Calculations on orthorhombic Ho4AlSe2 (Cmcm, No. 63) (compare: mixture) with BEEF-vdW against the same mixture relaxed again yield a BEEF-vdW decomposition energy ΔE_d (compound minus competing-phase mixture) of 55 meV atom⁻¹. With BEEF-vdW against the same mixture relaxed again, we obtain for LaCCl (C2/m) (compare: mixture) a BEEF-vdW decomposition energy ΔE_d (compound minus competing-phase mixture) of 3 meV atom⁻¹. Calculations on Hf3Pt3Sb4 (I-43d) (compare: mixture) with BEEF-vdW against the same mixture relaxed again yield a BEEF-vdW decomposition energy ΔE_d (compound minus competing-phase mixture) of 77 meV atom⁻¹. With BEEF-vdW against the same mixture relaxed again, we obtain for Sc5AlSe4 (I4/m) (compare: mixture) a BEEF-vdW decomposition energy ΔE_d (compound minus competing-phase mixture) of 62 meV atom⁻¹.